DFT results

r2SCAN+rVV10 run on Sn2Sb2Te5 (No. 166) finished: calculated Kane energy at the minimum direct band gap = 0.54 eV, calculated energy of the absorption threshold above the fundamental gap = 0.11 eV
r2SCAN+rVV10 run on VO(AsO4) (vanadyl arsenate) (No. 15) finished: net spin moment = 0.00 μB per atom
r2SCAN run on NiCaAsH2 (No. 194) finished: ρ(300 K) = 14.1 uOhm cm
HSE06 run on BaAsS3 (P21/c) finished: calculated minimum vertical gap between the valence and conduction bands = 3.35 eV
r2SCAN+rVV10 run on SrAlSnTaO6 (R3m) finished: mean atomic volume = 11.9 Å³/atom
r2SCAN run on InP3 (R-3m) finished: calculated energy band gap = 0.00 eV
r2SCAN run on MgHg5Cd2 (Amm2), no spin finished: formation energy from the elements = -0.02 eV/atom
r2SCAN run on RhZr (No. 62) finished: net spin moment = 0.00 μB per atom
r2SCAN with spin-orbit coupling run on TaNbTe2I2 (Cm) finished: Rashba parameter at the conduction band minimum (r2SCAN) = 0.25 eV Å, fraction of the CBM spin texture along a single axis (r2SCAN) = 100 %, r²SCAN-calculated overall uniaxial share of spin polarisation at the conduction band edge = 90 %, valley splitting energy at the top of the valence band with the r2SCAN meta-GGA = 0.000 meV
r2SCAN+rVV10 run on Zn2Au2Ca3P4 (No. 164) finished: mean atomic volume = 19.9 Å³/atom
r2SCAN run on BaMg(CO3)2 (barium magnesium carbonate) (No. 166) finished: ρ = 3.86 g/cm^3, energy above the lowest-energy combination of other phases = 2 meV per atom, E_coh = 5.93 eV/atom; vs experiment: BaMg(CO3)2 (norsethite, R32): density = 3.74 g/cm³ (single crystal, natural)
r2SCAN run on TiHfPb2O6 (No. 107) finished: ρ = 9.15 g/cm^3, energy above the lowest-energy combination of other phases = 26 meV per atom, E_coh = 6.01 eV/atom